First-principles data

## silicon, substitutional Fe atom
DD-RSH-CAM results
distance from the Fe atom to its nearest neighbour, Si (charge +1): 2.45 Å
displacement of the Fe atom from the lattice site (charge +1): 0.04 Å